Computed values

r2SCAN with the gap of HSE06, with independent particles gives geikielite (magnesium titanium trioxide) (R-3) an extinction coefficient k of the film at 532 nm of 0.00 and a refractive index n of the film at 532 nm of 2.10. r2SCAN with the gap of HSE06, with independent particles gives potassium aluminium molybdate (P-3m1) an extinction coefficient k of the film at 532 nm of 0.00 and a refractive index n of the film at 532 nm of 1.91. r2SCAN with the gap of HSE06, with independent particles gives YAl3N4 (Cm) an extinction coefficient k of the film at 532 nm of 0.00 and a refractive index n of the film at 532 nm of 2.25. r2SCAN with the gap of HSE06, with independent particles predicts that InAl3N4 (Cm) has an extinction coefficient k of the film at 532 nm of 0.00 and a refractive index n of the film at 532 nm of 2.19. r2SCAN with the gap of HSE06, with independent particles gives Ba2GeAs2 (P21/c) an extinction coefficient k of the film at 532 nm of 1.48 and a refractive index n of the film at 532 nm of 3.56. r2SCAN with the gap of HSE06, with independent particles predicts that MgTeO4 (P2/c) has an extinction coefficient k of the film at 532 nm of 0.00 and a refractive index n of the film at 532 nm of 1.90. r2SCAN with the gap of HSE06, with independent particles gives wurtzite-derived zinc silicon nitride an extinction coefficient k of the film at 532 nm of 0.00 and a refractive index n of the film at 532 nm of 2.15.